γ′-AlCo3 / PBEsol (remark: doubtful) / mixing energy relative to Al and Co in the Fm-3m structure: -170.5 meV atom⁻¹
AlCo in P4/mmm / PBE (remark: doubtful: it includes the strain energy of another functional's geometry) / mixing energy relative to Al and Co in the Fm-3m structure: -608.9 meV atom⁻¹